rSCAN run on AlGa2In3P2As4 (P1) (remark: doubtful: it includes the strain energy of another functional's geometry) finished: alloy formation enthalpy from the R3 parent compounds Ga5AlP2As4 and In5AlP2As4 = 9.791 meV per atom